DFT results

Formula & Case & Method & Remark & Average angle between the molecular tails and the surface normal [°] \\
\hline
clean (10$\bar{1}$0) facet of GaN & ordered monolayer of the phosphonic acid C4H11O3P (R-PO(OH)2 → RPO3H* + H*, R = butyl, H* on a surface anion), 4.06 × 10¹⁴ molecules/cm², 2 per cell & rev-vdW-DF2 & this kind of calculation missed its lab check; such tilts were far too large; protons moved, so the layer isn't quite the equation's product & 33 \\